Calculated properties

With optB88-vdW, we obtain for Ge2Sn2S3Se (Pm, No. 6) (under 6 GPa pressure) a mean atomic volume of 22.1 Å³/atom.
Calculations on Ba2AlTaO6 (P4/mmm, No. 123) ([100], [001] shear strain component = +5.4%) with DFT-PBEsol (remark: doubtful) yield a CBM effective mass of 0.39 m0.
With DFT-PBE, we obtain for Zr2TiSnTe8 (P2/m, No. 10) an average DOS within approximately ±0.4 eV of the Fermi level of 0.429 states/eV per atom.
Calculations on wurtzite InN (P63mc) (-1% uniaxial strain along [0001]) with GFN1-xTB (tight binding) yield an E_strained − E_unstrained of 0.546 meV atom⁻¹ and a uniaxial stress (tension positive) of -1.013 GPa.
Calculations on a free-standing 2D crystal of BiSbSe3 (biaxial strain ε∥ = +4.8%) with HSE03 yield a calculated E_gap of 0.60 eV.
Calculations on HfNiGe (F-43m, No. 216) with DFT-PBEsol yield an elastic modulus C44 of 92.68 GPa, a Hill-averaged Poisson ratio of 0.262, a polycrystalline longitudinal sound velocity of 5.145 km/s, an isotropic aggregate VS of 2.922 km/s and a Debye temperature from elastic constants of 381.9 K.
Calculations on Cd3Ge2MgO6 (P4mm, No. 99) with DFT (LDA) (remark: doubtful) yield an average DOS within approximately ±0.4 eV of the Fermi level of 0.096 states/eV per atom.
With DFT-PBE, we obtain for ScYSi2O7 (C2) (remark: doubtful: it includes the strain energy of another functional's geometry) a ΔEf of -3.19 eV per atom.